1. Ru3CuPtNi7 (Pmmm, No. 47): BEEF-vdW density of states within about 0.4 eV of the Fermi level 1.819 states/eV per atom
2. Fe3Al (Fm-3m, No. 225), uniaxial [111] strain of -3.6%: HSE06 (remark: doubtful: the cells may be in different spin or electronic states, so their differences needn't come from the stated change) volume 12.7 Å³ per atom
3. ZrTaSe2Te2 (P-3m1, No. 164), at p = 0.5 GPa: rVV10 density of states within about 0.2 eV of the Fermi level 0.509 states/eV per atom
4. Ta16Cu2Au2AlGa3 (I422), at 4.5 GPa: r²SCAN theoretical band gap 0.00 eV
5. Ir2NiCu5 (C2/m, No. 12), lattice parameters set to Co2NiCu5 values: PBEsol net moment 0.00 μB per atom
6. Bi2AlS4I (C2/m, No. 12), (001)-plane biaxial strain: -2%: PET-MAD-S 1.6 (machine-learned potential) volume 25.5 Å³ per atom
7. Gd2Mn2O7 (C2/m, No. 12): PBEsol energy of formation -2.44 eV per atom
8. KGeO (I4/mmm): MACE-MPA-0 (machine-learned potential) volume 23.2 Å³ per atom
9. Fe2Pt7 (P-31m, No. 162), uniaxial [0001] strain of +0.5%: PBEsol mean transverse strain -0.152 %
10. zinc-blende HgSe (F-43m, No. 216), [001], [110] shear strain component = +3%: Stillinger-Weber (force field) energy relative to the unstrained cell 1.800 meV/atom, shear stress 0.679 GPa
11. TaOsAgO6 (P312): LDA net moment 0.12 μB per atom
12. TiMoTaO6 (P-31c, No. 163), uniaxial [11-20] strain of -3%: PBEsol+DMFT largest lasting moment of a d shell in the paramagnet 2.747 μB, largest instantaneous moment of a d shell 2.927 μB